First-principles data

Crystal & Space group & System & Method & Remark & Result \\
\hline
Hf2Ta2C3 & C2/m & (001) surface, 5.3 Å film & r²SCAN & - & E$_{vac}$ − E$_{F}$ 3.88 eV \\
Sr$_{2}$AgCu$_{3}$P$_{4}$ & P$\bar{4}$m2, no. 115 & neutral Cu on the P site (Cu$_\text{P}$) (site 1 of 3), 30-atom cell, μ$_{i}$ = μ$_{i}$(pure element) & MACE-MPA-0 (machine-learned potential) & - & formation energy 0.39 eV \\
Sc$_{6}$Sb$_{2}$As$_{3}$Te & C2/m, no. 12 & neutral Sb-site vacancy (V$_\text{Sb}$), 36-atom cell, μ$_{i}$ = μ$_{i}$(pure element) & HSE06 & doubtful: it includes the strain energy of another functional's geometry & formation energy 3.08 eV \\
Fe$_{5}$O$_{8}$(100) & C2/m, no. 12 & 9.5 Å thick film & r²SCAN & - & max. atomic spin moment m$_{s}$ 4.005 μ_B \\
BaSr$_{2}$O$_{3}$(100) & Immm, no. 71 & 7.4 Å thick film & MACE-MPA-0+D3(BJ) (machine-learned potential) & - & γ$_{surf}$ 1.14 J m⁻² \\
Mg$_{5}$Zn$_{2}$In & Fmmm, no. 69 & - & r²SCAN+SOC & - & mean density of states in a window of roughly ±0.4 eV centred on E$_{F}$ 0.352 states/eV per atom \\
La$_{5}$Ru$_{3}$Ga$_{2}$ & I2$_{1}$3, no. 199 & neutral Ru on the La site (Ru$_\text{La}$) (4-fold site), calculated in a cell of 40 atoms & r²SCAN & - & mean outward displacement of first-shell atoms from the defect site -0.389 Å; maximum atomic displacement in the host lattice 0.765 Å \\
Ti$_{2}$CrIr$_{2}$CoGa$_{2}$ & P$\bar{4}$m2, no. 115 & - & PBEsol & doubtful & mean density of states in a window of roughly ±0.4 eV centred on E$_{F}$ 0.468 states/eV per atom; spin polarization P close to the Fermi level -68.65 %; max. atomic spin moment m$_{s}$ 1.840 μ_B \\
MnAu$_{3}$ & I4/mmm, no. 139 & - & PBEsol & - & lattice parameter a 4.012 Å; c-axis length 8.103 Å; density 16.45 g/cc; mean nearest-neighbor separation 2.837 Å; shortest nearest-neighbor distance 2.837 Å \\
HfTi$_{2}$Se$_{6}$ & P$\bar{3}$1m, no. 162 & two-dimensional crystal, layer count 2 & vdW-DF3-opt1 & doubtful & E$_{vac}$ − E$_{F}$ 5.49 eV \\
Na$_{7}$PbLi$_{8}$S$_{8}$ & C2/m, no. 12 & near configuration & r²SCAN & - & pair interaction energy E$_{int}$ (negative values indicate attraction) -1.041 eV \\
barium iron tantalate & Fm$\bar{3}$m, no. 225 & Mn atom occupying a Fe lattice site (Mn$_\text{Fe}$), 1 out of 4 & HSE06 & not the ground state; doubtful & calculated largest energy gap near the Fermi level 1.001 eV \\
8H-zinc monosulfide & P6$_{3}$mc, no. 186 & vanadium atom occupying a Zn lattice site (site 2 of 4), 1 out of 24 & r²SCAN+D3(BJ)-ATM & - & net spin magnetisation per cell 3 μ_B; max. atomic spin moment m$_{s}$ 2.376 μ_B \\
SrGeV$_{2}$O$_{8}$ & C2/m, no. 12 & - & HSE06 & - & calculated band-gap energy 4.68 eV \\
Sc3Zn4Si2 & P-62m & (10-10) surface, 16.7 Å film & HSE06 & - & mean density of states in a window of roughly ±0.2 eV centred on E$_{F}$ 0.271 states/eV per atom \\
ScTi$_{2}$Ru$_{3}$ & P4/mmm, no. 123 & - & HISS & - & calculated band-gap energy 0.00 eV \\